{"formula": "CoNiAl2(110) surface", "sg": "Pmm2, No. 25", "case": "4.3 Å thin film", "xc": "DFT-PBE", "work function [eV]": 4.6}